Calculated properties

Al3Co4Si (space group P4/mmm), external pressure of 2.5 GPa / PET-OMat-S (machine-learned potential) / cell volume per atom: 11.2 Å3/atom
C2MgN2Se2 (space group P21/c), at 4.5 GPa / rVV10 / cell volume per atom: 16.5 Å3/atom
Y2Ni3MnGe4 (space group P-4m2), -0.8% biaxial strain in the (001) plane / PBEsol / net magnetic moment μ: 0.23 Bohr magnetons per atom
Fe3NiPd2 (space group Imma), +1.6% isotropic strain within the (001) plane / r²SCAN / cell volume per atom: 13.0 Å3/atom